The (Mg_Al–V_N) defect complex in wurtzite aluminum nitride (charge +1, spin 1/2, about Cs symmetry, nucleus: Al with 3 N at 1.83 to 1.85 Å, with the most spin, mean of 2 alike) was studied in HSE06 hybrid DFT, where its ²⁷Al quadrupolar coupling constant equals 23.0 MHz, its asymmetry parameter of the electric-field-gradient (EFG) tensor equals 0.11, its Voronoi spin population of the atom equals 0.219 electrons, its atomic s spin population ρs (PAW sphere) equals 0.007 electrons, its p-orbital spin population in the atom's PAW sphere equals 0.030 electrons and its d contribution to the site's PAW-sphere spin magnetisation equals 0.008 electrons.